Relaxed structures from a DFT study of Al on Ir's site paired with one Ir vacancy in Al3Ir (P63/mmc)

They can include metastable forms and reference structures, such as a clean host or a free molecule. Learned potentials proposed many of the starting structures, and made any amorphous part.

A periodic cell (Al145Ir46), relaxed in r2SCAN:
191
Lattice="12.8153 -7.3989 0 0 14.7978 0 0 0 15.4911" pbc="T T T"
Al 12.814 -2.375 0.477
Al 8.593 -2.47 0.595
Al 10.622 1.299 0.558
Al 4.192 4.929 0.621
Al 8.494 4.948 0.65
Al 12.792 5.112 0.632
Al 10.643 8.586 0.573
Al 2.193 8.705 0.576
Al 6.409 8.687 0.625
Al 4.339 -2.338 0.738
Al 2.271 1.147 0.673
Al 6.299 1.197 0.662
Al 0.05 2.483 0.88
Al 0.001 7.572 1.691
Ir 10.709 -1.116 1.831
Ir 8.592 -4.894 1.877
Al 10.818 -3.65 1.908
Ir 6.474 -1.221 1.927
Al 8.557 0.025 1.897
Ir 4.251 2.54 1.924
Ir 8.546 2.481 1.932
Al 10.666 3.728 1.876
Ir 10.61 6.164 1.887
Ir 2.096 6.274 1.865
Al 4.26 7.404 1.926
Al 8.498 7.414 1.937
Ir 4.29 9.862 1.936
Ir 0.012 9.958 1.923
Al 2.169 11.156 1.868
Al 6.409 -3.674 2.031
Al 6.416 3.705 1.96
Al 2.032 3.769 2.042
Ir 6.388 6.184 1.958
Ir 2.066 13.594 1.973
Al 12.724 -7.258 2.284
Al 4.243 0.047 2.404
Al 8.596 -2.476 3.202
Al 10.693 1.264 3.212
Al 4.332 4.925 3.241
Al 2.169 8.722 3.22
Al 0.002 12.205 3.21
Al 6.47 1.175 3.284
Al 8.67 4.981 3.313
Al 0.007 5.573 3.253
Al 6.339 8.585 3.263
Al 4.022 -2.314 3.435
Al 2.056 1.496 3.431
Al 10.393 8.616 3.384
Al 12.789 -4.262 3.571
Al 10.596 -1.189 4.441
Al 2.299 6.286 4.443
Al 8.376 9.896 4.444
Al 6.416 -1.336 4.464
Al 4.39 2.436 4.476
Al 8.528 2.438 4.492
Al 6.495 6.146 4.524
Al 11.058 6.331 4.517
Al 0.028 9.835 4.494
Al 4.34 9.934 4.505
Al 1.433 13.959 4.501
Ir 12.481 -6.314 4.65
Al 4.223 -0.094 5.268
Al 2.164 3.634 5.467
Al 10.755 -4.561 5.687
Ir 8.836 -2.655 5.749
Al 10.64 3.638 5.719
Al 0.035 7.353 5.663
Al 8.845 7.501 5.729
Al 2.19 11.148 5.747
Al 12.722 -2.592 5.751
Al 8.53 -0.14 5.849
Ir 6.467 1.212 5.832
Ir 10.65 1.17 5.778
Ir 12.782 4.784 5.822
Ir 4.271 4.952 5.777
Al 4.353 7.427 5.816
Ir 6.504 8.614 5.832
Ir 2.185 8.655 5.787
Al 6.555 -3.686 5.937
Al 6.393 3.69 5.893
Ir 8.511 4.907 5.857
Ir 4.427 12.231 5.918
Ir 2.237 1.179 5.981
Al 0.011 14.62 6.692
Al 10.7 -1.317 7.095
Al 2.425 -1.237 7.065
Al 6.178 -1.084 7.14
Al 4.231 2.338 7.11
Al 8.567 2.397 7.114
Al 0.205 2.467 7.062
Al 2.202 6.139 7.079
Al 6.521 6.229 7.128
Al 0.015 9.831 7.103
Al 4.296 9.857 7.13
Al 10.581 5.914 7.208
Al 8.582 9.818 7.189
Al 10.754 8.486 8.03
Al 8.476 -2.458 8.297
Al 10.697 1.174 8.333
Al 4.344 4.892 8.323
Al 2.15 8.617 8.345
Al 0.096 12.289 8.346
Al 2.155 1.164 8.442
Al 6.415 1.287 8.396
Al 8.488 4.842 8.426
Al 0.041 4.908 8.368
Al 6.412 8.651 8.397
Al 4.29 12.258 8.453
Al 12.774 7.369 9.416
Al 10.661 -3.771 9.538
Ir 10.68 -1.283 9.633
Al 2.164 3.67 9.646
Ir 2.15 6.136 9.624
Al 8.574 7.412 9.633
Ir 6.403 -1.234 9.689
Al 4.273 0.002 9.705
Al 8.549 -0.028 9.658
Ir 8.541 2.429 9.672
Ir 0.025 2.482 9.731
Ir 4.307 2.473 9.693
Al 10.696 3.65 9.658
Ir 6.426 6.163 9.692
Al 0.006 7.347 9.671
Al 4.283 7.377 9.658
Ir 0.007 9.794 9.666
Ir 4.269 9.844 9.696
Ir 8.484 9.883 9.725
Al 2.126 11.062 9.727
Al 6.388 11.103 9.742
Ir 2.174 13.517 9.719
Al 6.425 3.699 9.77
Ir 10.627 6.074 9.771
Al 10.749 -6.174 10.873
Al 12.785 -2.571 10.962
Al 8.579 -2.499 10.964
Al 2.018 1.224 11.018
Al 6.398 1.218 11.029
Al 10.678 1.219 10.976
Al 4.253 4.921 10.983
Al 8.589 4.973 11.041
Al 12.79 5.005 10.983
Al 2.138 8.605 10.99
Al 6.441 8.622 11.027
Al 4.233 -2.445 11.063
Al 8.655 -4.923 12.23
Al 6.44 -1.256 12.244
Al 10.704 -1.285 12.185
Al 4.181 2.46 12.24
Al 8.539 2.485 12.232
Al 12.814 2.539 12.214
Al 2.094 6.101 12.186
Al 6.374 6.144 12.245
Al 4.275 9.857 12.248
Al 2.079 -1.177 12.268
Al 10.73 6.256 12.257
Al 12.778 -4.943 12.432
Ir 12.812 -2.297 13.428
Al 6.457 -3.712 13.544
Ir 8.607 -2.477 13.537
Al 8.568 0.006 13.514
Al 12.806 0.116 13.485
Ir 2.218 1.179 13.54
Ir 10.657 1.315 13.512
Al 6.343 3.688 13.545
Al 10.648 3.76 13.531
Al 4.231 7.402 13.538
Al 8.481 7.384 13.521
Ir 10.588 8.588 13.485
Ir 2.14 8.708 13.534
Al 2.148 11.158 13.539
Ir 4.329 -2.468 13.611
Al 4.318 -0.018 13.573
Ir 6.432 1.22 13.579
Ir 4.191 4.916 13.559
Ir 8.464 4.924 13.58
Ir 12.806 4.995 13.563
Ir 6.36 8.618 13.573
Al 1.993 3.654 13.744
Al 12.807 -7.284 13.758
Al 10.805 -3.736 13.756
Al 10.691 -1.158 14.788
Al 2.108 6.245 14.799
Al 10.6 6.167 14.846
Al 8.557 9.852 14.835
Al 2.176 -1.231 14.898
Al 6.458 -1.24 14.88
Al 4.244 2.471 14.863
Al 8.464 2.484 14.867
Al 12.814 2.574 14.862
Al 6.355 6.173 14.89
Al 4.301 9.956 14.878

A periodic cell (Al145Ir46), relaxed in r2SCAN:
191
Lattice="12.8153 -7.3989 0 0 14.7978 0 0 0 15.4911" pbc="T T T"
Al 2.131 1.176 0.525
Al 4.288 -2.451 0.617
Al 8.625 -2.536 0.639
Al 12.752 -2.399 0.562
Al 6.463 1.211 0.607
Al 10.716 1.254 0.622
Al 4.203 4.893 0.601
Al 8.521 4.9 0.622
Al 12.801 5.095 0.634
Al 6.33 8.615 0.622
Al 10.476 8.562 0.585
Al 2.11 8.692 0.611
Al 12.723 -7.028 1.937
Al 10.906 -3.912 1.936
Ir 10.714 -1.293 1.937
Ir 6.421 -1.233 1.937
Ir 2.077 -1.133 1.937
Al 4.289 0.008 1.934
Al 8.595 -0.033 1.936
Al 4.139 2.505 1.937
Ir 8.642 2.457 1.936
Al 1.604 3.426 1.936
Al 6.417 3.632 1.94
Al 10.729 3.737 1.936
Ir 2.091 6.003 1.936
Ir 6.32 6.126 1.936
Ir 10.633 6.205 1.936
Al 0.027 7.391 1.937
Al 4.178 7.366 1.937
Al 8.432 7.351 1.936
Ir 8.479 9.831 1.936
Ir 0.03 9.86 1.936
Ir 4.226 9.873 1.936
Al 6.393 11.099 1.937
Al 2.11 11.18 1.936
Al 8.625 -2.535 3.233
Al 12.802 5.095 3.238
Al 4.287 -2.45 3.256
Al 12.752 -2.4 3.312
Al 2.131 1.177 3.348
Al 6.462 1.21 3.266
Al 10.715 1.254 3.251
Al 4.202 4.893 3.272
Al 8.522 4.901 3.251
Al 6.331 8.615 3.251
Al 10.475 8.562 3.287
Al 2.111 8.692 3.262
Al 12.651 -4.98 3.977
Al 6.471 -1.275 4.485
Al 10.654 -1.188 4.502
Al 4.302 2.413 4.509
Al 8.58 2.452 4.497
Al 12.809 2.558 4.485
Al 6.364 6.149 4.486
Al 10.623 6.143 4.506
Al 2.108 6.191 4.491
Al 8.448 9.848 4.504
Al 4.249 9.883 4.505
Al 2.162 13.541 4.514
Al -0.001 0.072 5.643
Al 10.709 -3.721 5.67
Al 2.076 3.655 5.661
Ir 4.28 -2.471 5.799
Ir 8.56 -2.488 5.796
Al 4.301 -0.021 5.78
Al 8.551 -0.006 5.831
Al 12.807 0.032 5.801
Ir 6.42 1.224 5.818
Ir 10.676 1.255 5.807
Al 6.382 3.69 5.77
Al 10.672 3.721 5.847
Ir 4.226 4.916 5.827
Ir 8.51 4.917 5.799
Ir 12.802 4.984 5.792
Al 4.238 7.388 5.812
Al 8.504 7.385 5.815
Ir 6.371 8.621 5.804
Ir 10.625 8.612 5.841
Ir 2.122 8.66 5.803
Al 2.123 11.123 5.846
Al 6.404 11.089 5.85
Ir 12.81 -2.415 5.854
Ir 2.194 1.194 5.884
Al 12.808 -4.937 6.978
Al 8.579 -4.931 7.125
Al 10.695 -1.268 7.128
Al 2.1 -1.185 7.133
Al 6.402 -1.231 7.127
Al 4.227 2.469 7.132
Al 8.526 2.471 7.127
Al 12.805 2.46 7.127
Al 2.107 6.126 7.122
Al 6.383 6.16 7.125
Al 10.703 6.213 7.126
Al 4.257 9.854 7.133
Al 10.703 -6.141 8.368
Al 8.533 -2.468 8.36
Al 12.807 -2.507 8.37
Al 6.392 1.24 8.365
Al 10.666 1.225 8.362
Al 2.094 1.252 8.379
Al 4.258 4.936 8.367
Al 8.55 4.945 8.358
Al 12.807 4.927 8.358
Al 2.122 8.614 8.361
Al 6.411 8.64 8.36
Al 4.246 12.332 8.358
Ir 8.537 -4.922 9.682
Ir 12.807 -4.933 9.682
Al 10.67 -3.698 9.682
Ir 6.387 -1.225 9.682
Ir 10.658 -1.238 9.682
Al 4.248 0.005 9.682
Al 8.527 0.002 9.682
Al 12.803 -0.017 9.682
Ir 4.269 2.475 9.682
Ir 8.53 2.469 9.682
Ir 12.804 2.455 9.682
Al 2.129 3.697 9.682
Al 6.404 3.708 9.682
Al 10.671 3.696 9.682
Ir 2.133 6.155 9.682
Ir 6.407 6.169 9.682
Ir 10.679 6.167 9.682
Al 4.269 7.401 9.682
Al 8.547 7.409 9.682
Al 12.806 7.397 9.682
Ir 4.26 9.865 9.682
Al 2.122 11.09 9.682
Al 6.393 11.104 9.682
Ir 2.119 13.559 9.682
Al 10.703 -6.141 10.995
Al 8.533 -2.468 11.004
Al 12.807 -2.507 10.994
Al 6.392 1.239 10.999
Al 10.666 1.225 11.002
Al 2.094 1.253 10.985
Al 4.258 4.936 10.997
Al 8.55 4.945 11.006
Al 12.807 4.927 11.006
Al 2.123 8.614 11.003
Al 6.411 8.64 11.003
Al 4.246 12.332 11.005
Al 8.579 -4.931 12.238
Al 10.695 -1.268 12.236
Al 2.1 -1.185 12.231
Al 6.401 -1.231 12.237
Al 4.227 2.469 12.232
Al 8.526 2.471 12.236
Al 12.805 2.459 12.237
Al 2.107 6.126 12.241
Al 6.383 6.16 12.238
Al 10.703 6.214 12.238
Al 4.258 9.854 12.231
Al 12.807 -4.937 12.386
Ir 12.81 -2.415 13.51
Al 8.551 -0.006 13.532
Ir 2.194 1.194 13.48
Ir 6.42 1.224 13.545
Al 10.672 3.721 13.516
Ir 4.226 4.916 13.537
Al 8.504 7.385 13.548
Ir 10.625 8.612 13.523
Al 2.123 11.123 13.518
Al 6.404 11.089 13.515
Ir 4.28 -2.471 13.565
Ir 8.56 -2.488 13.568
Al 4.301 -0.021 13.584
Al 12.807 0.031 13.564
Ir 10.676 1.255 13.557
Al 6.382 3.69 13.592
Ir 8.51 4.917 13.564
Ir 12.802 4.983 13.572
Al 4.238 7.388 13.551
Ir 6.371 8.621 13.56
Ir 2.122 8.66 13.561
Al 10.709 -3.721 13.694
Al -0.001 0.072 13.721
Al 2.076 3.655 13.702
Al 6.471 -1.274 14.88
Al 10.653 -1.189 14.862
Al 4.301 2.412 14.855
Al 8.581 2.452 14.867
Al 12.809 2.558 14.879
Al 6.364 6.149 14.878
Al 10.622 6.142 14.858
Al 2.109 6.191 14.873
Al 8.448 9.847 14.86
Al 4.248 9.883 14.859
Al 2.162 13.541 14.851
Al 12.652 -4.978 15.386

A periodic cell (Al145Ir46), relaxed in r2SCAN:
191
Lattice="12.8153 -7.3989 0 0 14.7978 0 0 0 15.4911" pbc="T T T"
Al 12.804 -2.443 0.648
Al 6.4 1.081 0.614
Al 2.217 1.224 0.6
Al 10.634 1.264 0.609
Al 12.784 4.944 0.624
Al 4.222 4.996 0.615
Al 2.31 8.642 0.572
Al 10.528 8.591 0.643
Al 8.786 -2.487 0.746
Al 4.188 -2.37 0.741
Al 8.561 5.01 0.676
Al 6.39 8.45 0.766
Al 6.435 -3.706 1.192
Ir 8.62 -4.906 1.837
Al 12.76 -4.861 1.839
Al 6.456 3.577 1.787
Al 0.069 7.528 1.78
Ir 2 -1.107 1.878
Ir 10.838 -1.13 1.876
Ir 8.576 2.348 1.931
Ir 4.282 2.4 1.921
Ir 6.382 5.984 1.863
Ir 10.626 6.149 1.892
Ir 2.116 6.2 1.865
Ir 4.25 9.882 1.914
Ir 0.018 9.972 1.942
Ir 6.403 -1.235 1.975
Al 10.629 3.715 2.011
Al 12.676 7.436 1.994
Al 2.18 11.216 1.998
Al 4.254 -0.077 2.125
Al 8.592 -0.122 2.06
Al 2.178 3.737 2.219
Al 4.318 7.39 2.22
Al 8.383 7.415 2.285
Al 10.608 -3.531 2.545
Al 10.739 1.206 3.244
Al 6.479 1.261 3.238
Al 4.46 4.745 3.208
Al 2.022 8.752 3.166
Al 2.111 1.2 3.28
Al 0.03 12.383 3.256
Al 7.919 -2.946 3.432
Al 8.334 5.044 3.376
Al 0.177 5.246 3.36
Al 10.323 8.637 3.399
Al 6.72 9.476 3.48
Al 4.957 11.766 3.455
Al 5.803 6.682 4.329
Al 12.667 -5.028 4.424
Al 2.374 -1.325 4.402
Al 10.447 -1.299 4.385
Al 2.844 6.543 4.361
Al 4.285 8.974 4.406
Al 4.314 2.388 4.492
Al 8.633 2.531 4.486
Al 10.66 6.111 4.466
Al -0.001 9.915 4.507
Al 6.39 -1.08 4.563
Al 10.325 -3.89 5.241
Al 2.075 3.721 5.271
Al 8.493 7.472 5.251
Al 6.463 -3.706 5.579
Al 12.797 -0.062 5.601
Al 6.433 3.83 5.684
Al 2.291 11.049 5.688
Al 0.075 14.695 5.719
Al 8.53 0.113 5.823
Ir 10.716 1.246 5.807
Ir 2.126 1.257 5.811
Ir 6.413 1.353 5.799
Ir 4.214 4.888 5.764
Ir 2.085 8.593 5.776
Ir 0.13 12.252 5.794
Al 12.613 -2.592 5.887
Ir 4.322 -2.333 5.885
Ir 8.533 -2.301 5.88
Al 4.285 0.085 5.918
Al 10.781 3.695 5.907
Ir 8.675 4.878 5.873
Ir 10.789 8.533 5.862
Ir 6.351 8.598 5.893
Al 4.275 7.364 6.626
Al 8.52 9.779 6.871
Al 2.029 6.042 7.018
Al 6.683 6.218 6.994
Al 4.396 10.025 7.037
Al 10.603 -1.188 7.122
Al 0.014 2.369 7.087
Al 8.506 2.519 7.123
Al 4.203 2.599 7.098
Al 10.597 6.252 7.103
Al 0.107 9.807 7.119
Al 2.146 13.514 7.083
Al 6.449 -1.295 7.167
Al 10.635 -6.111 8.349
Al 2.174 1.195 8.338
Al 6.356 1.24 8.339
Al 10.683 1.286 8.348
Al 12.783 4.92 8.325
Al 4.346 5.06 8.275
Al 2.267 8.577 8.29
Al 8.569 -2.568 8.355
Al 12.766 -2.46 8.438
Al 4.275 -2.426 8.403
Al 8.588 4.921 8.398
Al 6.426 8.651 8.362
Al 4.289 7.4 9.436
Al 12.803 -7.392 9.625
Al 8.547 -0.012 9.632
Al 2.157 3.689 9.597
Al 6.404 3.679 9.65
Al 0.008 7.433 9.636
Al 2.128 11.101 9.644
Ir 8.559 -4.927 9.666
Al 6.421 -3.696 9.679
Al 10.68 -3.696 9.721
Ir 2.123 -1.22 9.674
Ir 6.405 -1.228 9.732
Ir 10.693 -1.229 9.7
Al 4.271 -0.008 9.739
Ir 4.271 2.442 9.673
Ir 0.002 2.474 9.66
Ir 8.553 2.455 9.689
Ir 12.801 2.485 9.678
Al 10.68 3.705 9.73
Ir 2.073 6.126 9.678
Ir 6.467 6.125 9.676
Ir 10.682 6.164 9.688
Al 8.549 7.405 9.65
Ir 4.277 9.924 9.702
Al 4.271 4.954 10.926
Al 2.189 8.628 10.938
Al 8.518 -2.442 11.001
Al 2.119 1.242 10.974
Al 6.435 1.219 10.995
Al 10.688 1.212 10.988
Al 8.515 4.932 11.007
Al 0.032 4.963 11.025
Al 6.37 8.614 10.974
Al 10.66 8.603 10.983
Al 0.025 12.348 10.978
Al 4.288 12.303 11.019
Al 12.795 -4.923 12.191
Al 10.652 -1.256 12.239
Al 2.178 -1.233 12.229
Al 4.269 2.462 12.221
Al 8.571 2.455 12.246
Al 10.671 6.134 12.23
Al 2.182 6.177 12.211
Al 6.389 6.187 12.219
Al 0.021 9.872 12.225
Al 8.513 9.874 12.237
Al 6.392 -1.244 12.304
Al 4.296 9.867 12.27
Ir 8.602 -2.435 13.549
Al 12.814 -0.012 13.494
Ir 2.123 1.239 13.524
Ir 10.688 1.224 13.538
Ir 6.417 1.272 13.547
Al 6.413 3.717 13.489
Ir 4.263 4.929 13.517
Ir 2.119 8.611 13.511
Ir 6.411 8.577 13.536
Ir 10.702 8.608 13.526
Ir 0.006 12.314 13.538
Al 0.005 14.767 13.498
Al 10.671 -3.723 13.609
Ir 4.227 -2.428 13.561
Al 4.291 0.018 13.626
Al 8.533 0.013 13.591
Al 2.14 3.696 13.556
Al 10.691 3.682 13.576
Ir 0 4.91 13.561
Ir 8.562 4.923 13.556
Al 4.267 7.407 13.588
Al 8.553 7.394 13.567
Al 2.149 11.079 13.564
Al 6.419 -3.697 13.723
Al 12.803 -5.009 14.791
Al 10.719 -1.193 14.847
Al 6.412 6.119 14.843
Al 2.103 6.175 14.839
Al 2.107 13.556 14.848
Al 4.331 2.499 14.873
Al 8.496 2.503 14.89
Al 10.675 6.163 14.857
Al 0.033 9.848 14.884
Al 4.412 9.949 14.912
Al 8.449 9.885 14.875
Al 6.464 -1.402 14.953
